Simulation summary

polar orthorhombic HfO2 [Pca21, #29], defect pair of Hf-site Y and Hf-site Y | HSE (remark: the host may rearrange around Y_Hf–Y_Hf(+2); the host may rearrange around Y_Hf(+1)) | binding energy (positive if they attract) (Fermi level at the host's own trapped hole's level) 0.34 eV